Relaxed structures from a DFT study of anatase TiO2 with 2 La for Ti and 1 W for Ti in 8 formula units; lowest arrangement found, stress-free

They can include metastable forms, forms that only their symmetry keeps from distorting, and reference structures, such as a clean host or a free molecule. Many lattices were held, and may come from another functional. Learned potentials proposed many of the starting structures, and made any amorphous part.

A crystal, started in the anatase structure (2 La, 16 O, 5 Ti and 1 W atoms), relaxed in PBEsol with the lattice free:
24
Lattice="3.8105 3.6171 0.3924 4.0959 -3.9032 0.4319 -1.0275 0.0462 -10.7949" pbc="T T T"
Ti 2.787 3.588 -10.36
Ti 2.885 -0.057 -10.34
O 3.141 -1.98 -9.78
O 2.956 1.767 -9.773
O 2.987 -0.126 -8.117
W 3.247 -1.981 -7.814
O 7.03 -0.217 -7.806
Ti 3.164 1.794 -7.816
O 4.902 1.674 -7.364
O 4.965 -1.941 -7.335
O 2.745 -2.183 -6.015
O 2.858 2.004 -5.994
Ti 4.608 1.713 -5.256
O 1.085 -0.444 -4.67
La 4.765 -2.047 -4.637
O 4.224 0.24 -4.332
O 2.003 2.182 -3.048
O 2.977 -2.4 -2.946
La 2.45 -0.113 -2.519
O 0.236 -0.265 -1.767
Ti 6.345 -0.246 -1.602
O 4.454 0.066 -1.286
O 2.206 -0.125 -0.009
O 6.165 -0.242 0.465

A crystal, started in the anatase structure (2 La, 16 O, 5 Ti and 1 W atoms), relaxed in r2SCAN+rVV10 with the lattice free:
24
Lattice="3.8142 3.6192 0.3974 4.1002 -3.9058 0.4377 -1.0405 0.0468 -10.822" pbc="T T T"
Ti 2.868 -0.054 -10.354
Ti 2.773 3.592 -10.374
O 3.138 -1.977 -9.801
O 2.948 1.768 -9.789
O 2.964 -0.127 -8.126
W 3.249 -1.979 -7.836
O 7.038 -0.211 -7.82
Ti 3.165 1.798 -7.836
O 4.964 -1.927 -7.366
O 4.9 1.661 -7.389
O 2.746 -2.193 -6.043
O 2.863 2.021 -6.013
Ti 4.612 1.711 -5.274
O 1.09 -0.455 -4.687
La 4.768 -2.052 -4.648
O 4.222 0.246 -4.347
O 1.998 2.189 -3.046
O 2.974 -2.415 -2.946
La 2.446 -0.116 -2.521
O 0.225 -0.278 -1.76
Ti 6.343 -0.249 -1.588
O 4.454 0.068 -1.273
O 2.201 -0.122 0.012
O 6.168 -0.233 0.491

A crystal, started in the anatase structure (2 La, 16 O, 5 Ti and 1 W atoms), relaxed in LDA with the lattice free:
24
Lattice="3.7577 3.5945 0.3915 4.0326 -3.8715 0.4284 -1.0127 0.0416 -10.736" pbc="T T T"
Ti 2.859 -0.054 -10.279
Ti 2.77 3.56 -10.301
O 3.095 -1.965 -9.733
O 2.913 1.754 -9.717
O 2.945 -0.122 -8.078
W 3.191 -1.97 -7.778
O 6.922 -0.217 -7.773
Ti 3.093 1.782 -7.773
O 4.912 -1.94 -7.297
O 4.835 1.66 -7.321
O 2.709 -2.181 -5.981
O 2.82 2.021 -5.958
Ti 4.546 1.705 -5.226
La 4.693 -2.031 -4.615
O 1.085 -0.443 -4.637
O 4.152 0.243 -4.307
O 1.963 2.168 -3.031
O 2.94 -2.385 -2.93
La 2.412 -0.11 -2.51
O 0.228 -0.297 -1.756
Ti 6.249 -0.242 -1.591
O 4.383 0.089 -1.279
O 2.157 -0.114 0
O 6.063 -0.225 0.464
